Calculated properties

## reaction HfCpCl3* + SiH3* → HfCpCl2* + SiH3Cl* on Si-terminated HfSi(210) (axes b < c < a)
rev-vdW-DF2 results
remark: this method missed its lab check
barrier height from the separately adsorbed reactants: 0.79 eV